Q: What does r2SCAN+rVV10 give for the band of the O-H stretch of weakly hydrogen-bonded OH bonded to Si (2 modes per cell) at the reacting site after the step O-H* + HfCl4 → O-HfCl3* + HCl on low-cristobalite SiO$_{2}$(101) (single-silanol coverage: 4.9 nm⁻²) (cell area 1.6 nm²) (remark: such values missed their lab check in r2SCAN+rVV10; the product may have lower forms; rough for a hydrogen-bonded group)?
A: The anharmonic wavenumber estimated from a Morse potential is 3589 cm-1.

Q: What does r2SCAN+rVV10 give for the band of the O-H stretch of weakly hydrogen-bonded OH bonded to two Hf (one mode per cell) at the reacting site after the step O-H* + MoO2Cl2 → O-MoO2Cl* + HCl on hydroxylated monoclinic HfO2(001), with 7.6 bridging OH per nm² (1.1 nm² cell) (remark: such values missed their lab check in r2SCAN+rVV10; the product may have lower forms; rough for a hydrogen-bonded group)?
A: The anharmonic wavenumber estimated from a Morse potential is 3535 cm-1.

Task: estimate the r2SCAN+rVV10 result for the band of the symmetric N-H stretch of hydrogen-bonded NH2 bonded to Si (one mode per cell) at the reacting site after the step N-H* + Hf(NMe2)4 → N-Hf(NMe2)3* + HNMe2 on amorphous Si$_{3}$N$_{4}$ with 4.3 NH$_{2}$/nm² and 4.3 NH/nm² (cell area 1.2 nm²) (remark: such values missed their lab check in r2SCAN+rVV10; one small patch, and a learned potential made the glass; the product may have lower forms; rough for a hydrogen-bonded group).
Answer: anharmonic wavenumber estimated from a Morse potential 3352 cm-1

Q: What does r2SCAN+rVV10 give for the band of the S-H stretch of hydrogen-bonded SH2 bonded to Zn (one mode per cell) at the reacting site after the step S-H* + HfCl4 → S-HfCl3* + HCl on mixed adlayer of H$_{2}$S, SH and H on sphalerite-structure ZnS(110), formed by adsorbing one molecule per top-layer Zn and dissociating a third of the molecules (cell area 1.2 nm²) (remark: the product may have lower forms; rough for a hydrogen-bonded group)?
A: The anharmonic wavenumber estimated from a Morse potential is 2013 cm-1.